Computed values

[PET-OMat-S (machine-learned potential)] monoclinic ZrTiTa4Mo6 (space group C2/m), at 7.5 GPa: softest optical mode frequency at q = 0 (negative if unstable) = 108.1 1/cm
[r²SCAN] trigonal Pb4SiGe3 (space group P3m1): softest optical mode frequency at q = 0 (negative if unstable) = 24.83 1/cm
[PET-MAD-S 1.6 (machine-learned potential)] HfAu4Si (space group Cmmm): softest optical mode frequency at q = 0 (negative if unstable) = -58.56 1/cm
[MACE-MPA-0 (machine-learned potential)] BaAu2Sn2 (space group I4/mmm), +4.5% shear strain between [110] and [001]: softest optical mode frequency at q = 0 (negative if unstable) = 36.76 1/cm
[HSE] Cu2HgPbS4 (space group I-42m), +2% biaxial strain in the (001) plane: softest optical mode frequency at q = 0 (negative if unstable) = 46.67 1/cm
[r²SCAN] hexagonal Ca2HgCuP2 (space group P-6m2): softest optical mode frequency at q = 0 (negative if unstable) = -143.6 1/cm
[SevenNet-l3i5 (machine-learned potential)] monoclinic TaW2Ru (space group C2/m): softest optical mode frequency at q = 0 (negative if unstable) = 63.45 1/cm
[MACE-MPA-0 (machine-learned potential)] rhombohedral La2Sc3In2N7 (space group R3m): softest optical mode frequency at q = 0 (negative if unstable) = 49.30 1/cm
[HSE] SrNiZnAl2 (space group I4mm), on the lattice of SrPtZnAl2: softest optical mode frequency at q = 0 (negative if unstable) = 103.2 1/cm
[PET-MAD-S 1.6 (machine-learned potential)] monoclinic Cd2Zn3O5 (space group Cm), +2.4% uniaxial strain along [100], other dimensions held: softest optical mode frequency at q = 0 (negative if unstable) = 62.06 1/cm
[GGA-PBEsol] W2InGaO8 (space group Imm2), at 4.5 GPa: softest optical mode frequency at q = 0 (negative if unstable) = 82.90 1/cm
[PET-OMAD-S (machine-learned potential)] hexagonal Y3CuIn2Al3 (space group P-62m): softest optical mode frequency at q = 0 (negative if unstable) = 95.20 1/cm
[rVV10] monoclinic SnGe2Se6 (space group C2/m): softest optical mode frequency at q = 0 (negative if unstable) = 45.45 1/cm
[MACE-MPA-0 (machine-learned potential)] hexagonal TaRhCo (space group P63/mmc), -1.5% biaxial strain in the (0001) plane: softest optical mode frequency at q = 0 (negative if unstable) = 89.95 1/cm
[PET-OMAD-S+D3(BJ) (machine-learned potential)] BaMgPH (space group P63mc), -2% biaxial strain in the (0001) plane: softest optical mode frequency at q = 0 (negative if unstable) = 72.43 1/cm
[r²SCAN] Li2RaSiS4 (space group I-42m): softest optical mode frequency at q = 0 (negative if unstable) = 81.73 1/cm, one-third of the trace of the high-frequency dielectric tensor = 4.186, n_avg (long-wavelength limit, mean over directions) = 2.046, optical birefringence (extraordinary minus ordinary) = 0.018